DFT results

mBJ predicts that ordered PbGe0.5Si0.5O4 in C2/m has a CBM effective mass of 0.16 m_0.
PBE+D3(BJ) predicts that In3GaSe3S in P3m1 (+1% biaxial strain in the (0001) plane) (remark: doubtful: the gap is so narrow that the bands may be inverted) has a CBM effective mass of 0.07 m_0.
PBE gives α-GaPO4 a CBM effective mass of 0.52 m_0.
r2SCAN predicts that Sc5GaN6 in P-6m2 (-1.5% uniaxial strain along [0001]) has a CBM effective mass of 0.55 m_0.
r2SCAN gives ordered W0.5Mo0.5S2 in P-6m2 (+2.4% biaxial strain in the (0001) plane) a CBM effective mass of 0.61 m_0.
GFN1-xTB (tight binding) gives ordered AgCl0.5I0.5 in R-3m a CBM effective mass of 0.51 m_0.
PBE gives NaAgO in I4/mmm a CBM effective mass of 0.54 m_0.
GLLB-SC predicts that Zn2CdTe3 in C222_1 (+2.25% biaxial strain in the (100) plane) has a CBM effective mass of 0.09 m_0.
PBEsol predicts that Ti2Ag2Rb2PN3 in Fmm2 has a CBM effective mass of 0.51 m_0.
PBE gives Al3Ga2YN6 in P3m1 a CBM effective mass of 0.25 m_0.
PBE gives AlScLa2O6 in I4/m (+1% biaxial strain in the (001) plane) a CBM effective mass of 0.71 m_0.
PBE predicts that ordered CdSe0.5S0.25Te0.25 in Pmm2 (+1.5% uniaxial strain along [100]) has a CBM effective mass of 0.06 m_0.
MS2 predicts that ordered In0.5Ga0.25Al0.25N in P3m1 (+1% biaxial strain in the (0001) plane, other dimensions held) has a CBM effective mass of 0.09 m_0.
LDA gives ordered In0.5Sc0.5N in P3m1 a CBM effective mass of 0.22 m_0.
r2SCAN gives Al3P2As in P3m1 a CBM effective mass of 0.33 m_0.
mBJ predicts that alpha-Si3N4 has a CBM effective mass of 0.58 m_0. In the lab, Si3N4 (amorphous) shows an electron mass of 0.5 m_e (film, approximate value).
PBEsol predicts that NbScO4 in P-4m2 (remark: doubtful) has a CBM effective mass of 0.60 m_0.
PW91 predicts that cubic CsPbBr3 in Pm-3m (+1.6% uniaxial strain along [111]) (remark: doubtful: the result may have an error that comes from the set-up or the analysis) has a CBM effective mass of 0.23 m_0.
PBEsol gives Na2TaAsO6 in R-3 a CBM effective mass of 0.44 m_0.
PBEsol predicts that beta-Ge3N4 in P6_3/m has a CBM effective mass of 0.24 m_0.
PBE+D3(BJ) gives CuPO2H2 in C2/m a CBM effective mass of 0.90 m_0.
SCAN gives ordered MoS0.5Se1.5 in P-6m2 a CBM effective mass of 0.66 m_0.
r2SCAN gives HgCd5S6 in P3m1 a CBM effective mass of 0.13 m_0.
r2SCAN predicts that Hf2BiKO6 in Pmm2 has a CBM effective mass of 1.24 m_0.
PBE gives ordered Ge1.5Si1.5N4 in R3 (+0.75% uniaxial strain along [0001]) a CBM effective mass of 0.33 m_0.
r2SCAN gives Ga5InN6 in P3m1 (-1.5% biaxial strain in the (0001) plane) a CBM effective mass of 0.17 m_0.
LDA gives MgZn7O8 in R3m (-0.5% biaxial strain in the (10-10) plane) a CBM effective mass of 0.14 m_0.
r2SCAN predicts that AlGaIn2S5O in Cm has a CBM effective mass of 0.19 m_0.
PBE gives ordered ZnSn0.5Si0.5N2 in Pc a CBM effective mass of 0.18 m_0.
PBE+D3 predicts that SiO2 in C2 has a CBM effective mass of 3.69 m_0. Experimentally, SiO2 (amorphous) has an electron mass of 0.5 m_e (film, tunnelling effective mass, thermally grown thin oxide, Fowler-Nordheim tunnelling).
GLLB-SC predicts that ZnBeSeTe in P3m1 has a CBM effective mass of 0.52 m_0.
mBJ gives ZrSnO4 in C2 (on the lattice of GeSnO4) a CBM effective mass of 1.01 m_0.